Calculated properties

crystal & system & theory & remark & result \\
\hline
amorphous SiO$_{2}$ film surface with an areal OH density of 4.1/nm² & reaction O-H* + GaCl3 → O-GaCl2* + HCl, surface cell area 1.45 nm², p = 10 Pa & transition-state theory on ωB97M-V//r2SCAN+rVV10 & r2SCAN+rVV10 missed its lab check on sticking probabilities; one patch of a glass that a learned potential made; the adsorbed and transition states count from slightly different forms of the surface; the reference surface relaxed to a lower form; the slab has a lower form & E$_{a}$(from adsorbed state, 250 °C) in the Arrhenius rate law 0.82 eV; lg(k/s⁻¹) for the reaction starting from the adsorbed state, 250 °C 3.9 \\
TiN(111), with a full layer of O in the places of the next N, and H on one O in three & reaction O-H* + Ru(EtCp)2 → O-Ru(EtCp)* + EtCpH (Ru(EtCp)2 = bis(ethylcyclopentadienyl)ruthenium) at a full inhibitor layer of trimethoxy(propyl)silane (bound by Si(nPr)(OMe)3 + H* → SiC5H13O2* + CH4O; 1.8 per nm²), 1.62 nm² cell, gas at 10 Pa & transition-state theory on r2SCAN+rVV10 & not checked against measurements; an unconfirmed saddle; with estimated vibrations & E$_{a}$(from adsorbed state, 250 °C) in the Arrhenius rate law 2.74 eV; base-10 logarithm of the Arrhenius A factor for reaction from the adsorbed precursor state in s⁻¹ at 250 °C 13.5; lg(k/s⁻¹) for the reaction starting from the adsorbed state, 250 °C -12.9; log10 of the fraction of impinging molecules that react at 250 °C -24.1 \\